Simulation summary

| Compound | Theory | Remark | Result | expt. |
|---|---|---|---|---|
| Pnma Cr3C(011) on Pnma LaBO3(100) | r2SCAN+rVV10 with HSE06 band edges | this method failed a lab check: a barrier's change between two metals on one substrate | electron barrier 2.27 eV; hole barrier 4.46 eV | - |
| Cr3Si/ZnS (110) contact | r²SCAN | - | interface energy 2.11 J/m² | - |
| hexagonal NbN (10-12) on top of CsF (100) | r2SCAN+rVV10 with HSE06 band edges | this method failed a lab check: a barrier's change between two metals on one substrate | electron barrier 1.85 eV; hole barrier 5.50 eV | - |
| Ti3AlN (110) on top of ZnWO4 (110) | r2SCAN+rVV10 with HSE06 band edges | this method failed a lab check: a barrier's change between two metals on one substrate | electron barrier 0.469 eV; hole barrier 3.88 eV | - |
| R-3m Th3N4(0001) on Cm B4C(010) | r2SCAN+rVV10 | - | work of separation 3.05 J/m²; shortest distance across 1.49 Å; interface dipole -1.23 eV | - |
| Be (0001)/BaPd (111) interface, lattice match 3 | r2SCAN+rVV10 | - | work of separation 1.96 J/m²; shortest distance across 2.16 Å; contact potential 2.75 eV | - |
| Sr3As4 (010)/Si (100) interface | r2SCAN+rVV10 | - | work of separation 1.29 J/m²; shortest distance across 2.37 Å; interface dipole -1.59 eV | - |
| TiPtSn (110)/Cu2GeS3 (010) interface | r2SCAN+rVV10 | - | work of separation 1.77 J/m²; shortest distance across 2.38 Å; interface dipole -0.460 eV | - |
| Ima2 Ca2Al2O5(010) on Pm-3m K3AuO(110) | r2SCAN+rVV10 with HSE06 band edges | - | valence offset (film less substrate) -2.05 eV; conduction offset (film less substrate) 1.83 eV | - |
| Au (111) on top of β-gallia-type Ga2O3 (010) | r2SCAN+rVV10 | - | spacing 2.21 Å | - |
| Sn (110)/Ta3AlC2 (0001) interface | r2SCAN+rVV10 | - | work of separation 3.29 J/m²; shortest distance across 2.86 Å; contact potential -0.565 eV | - |
| Cu (111) on top of rutile-type SiO2 (110) | r2SCAN+rVV10 with HSE06 band edges | - | electron barrier 3.11 eV | Cu on SiO2 (amorphous): Schottky barrier for electrons 3.85 eV (film, thermal oxide on (100) Si, internal photoemission) |